Computed values

a collision-limit estimate on PBE0-D3(BJ) gives the gas-phase reaction [InMe2(OAc)]2 → 2 InMe2(OAc) (remark: not checked against measurements; at the collision or kT/h limit) a maximum possible log10 k∞ at 400 °C, k∞ in s⁻¹ of 13.1. a collision-limit estimate on r²SCAN-D4//PBE0-D3(BJ) predicts that the gas-phase reaction Ru(Me-amd)2(CO)2 → Ru(Me-amd)(CO)2 + Me-amd (Me-amd: N,N'-dimethylacetamidinato) (remark: not checked against measurements) has a maximum possible log10 k∞ at 400 °C, k∞ in s⁻¹ of -1.1.